Computed values

At the r²SCAN level, tetragonal V₅MoSi₂ [P4̄m2] (remark: the magnetic order is undecided) shows a site magnetic moment (max.) of 0.13 μ_B, a spontaneous magnetization of 0.07 T, a magnitude of the spin polarization at the Fermi level of 32 % and a min(E_non-FM) − EFM of 1.2 meV per magnetic atom.
According to G0W0 from r2SCAN (with r2SCAN's spin-orbit coupling added), orthorhombic Ti₃SnO₈ [Immm] has a theoretical offset of the smallest direct gap above the band gap in G0W0 with SOC of 0.00 eV.
According to r²SCAN, rhombohedral Al₄ZrCN₄ [R3m] has a heat of formation of -1.37 eV/atom.
According to r²SCAN, Pt16Sn15S17 [R3] has a formation energy with respect to competing phases of 33 meV atom⁻¹.
At the r2SCAN+U level, monoclinic Sr₂YFeO₆ [P2₁/c] shows a bulk modulus K of 147 GPa.
According to HSE06, with r2SCAN's spin-orbit correction, orthorhombic BaGe₂O₅ [Cmce] has a theoretical absorber energy bandgap (Eg) in the photodiode of 3.96 eV.
At the r²SCAN level, a (120)-oriented surface of orthorhombic Tl₅TiF₉ [Pmc2₁] (remark: perhaps lowered by a distortion) shows a surface energy of 0.18 J/m2.
At the r2SCAN+rVV10 level, trigonal Na₂YO₂ [P3̄m1] shows a density of 3.16 g/cm^3, a formation energy with respect to competing phases of 45 meV atom⁻¹, an atomization energy per atom of 4.89 eV/atom and a DOS at the Fermi level of 0.09 per eV per atom.
According to HSE, orthorhombic InGaP₂ [Pmn2₁] has a heat of formation of -0.40 eV/atom.
At the r²SCAN level, tetragonal MnCo₄ [I4/mmm] shows a heat of formation of -0.09 eV/atom.
At the r2SCAN+rVV10 level, orthorhombic Ba₂SiS₄ [Pnma] shows a theoretical electronic band gap of 3.51 eV.
At the GGA-PBEsol level, Zr4BeB7 [P-6m2] shows a 300 K nanowire resistivity for a square cross section 8 nm on a side of 23.5 uOhm cm.
According to r2SCAN+rVV10, tetragonal In₂SbTe [P4/mmm] has a heat of formation of -0.25 eV/atom.
At the an independent-particle absorption spectrum (r2SCAN+rVV10, shifted to HSE06's gap) level, trigonal Mg₂SnS₂Cl₄ [P3̄m1] shows a theoretical absorption onset relative to the band gap of 0.63 eV, an optical birefringence at 589 nm of 0.132 and a refractive index at a wavelength of 589 nm of 2.12.
At the AMSET without the carriers' screening of phonons (r2SCAN's bands fitted to HSE06's, with spin-orbit coupling) level, rhombohedral AgCu₃O₂ [R3̄m] (temperature: 900, bands: hse06, carriers: holes, doping: 19) shows an AMSET-calculated hole mobility μh at 900 K of 3 cm² V⁻¹ s⁻¹, a hole mobility μh at 900 K along the second-highest-mobility axis (AMSET) of 4 cm² V⁻¹ s⁻¹, a fraction of hole scattering due to polar phonons in the pure crystal at 900 K of 83 %, an intrinsic hole–polar-phonon scattering rate at 900 K of 201.6 per ps, a hole mobility at p = 10¹⁹ cm⁻³ and 900 K (AMSET) of 3 cm² V⁻¹ s⁻¹ and a σ (p = 10¹⁹ cm⁻³, 900 K, AMSET) of 5 S/cm.
At the r2SCAN+rVV10 level, orthorhombic CsSnCl₃ [Pna2₁] shows a density of 3.54 g/cm^3, a formation energy with respect to competing phases of 13 meV atom⁻¹ and an atomization energy per atom of 3.35 eV/atom. In experiments on CsSnCl3 (monoclinic, P21/c), the density is 3.45 g/cm³ (single crystal, directly measured density).